Calculated properties

NiAs-type CoSb in P6₃/mmc, No. 194 | HISS | theoretical band gap: 0.00 eV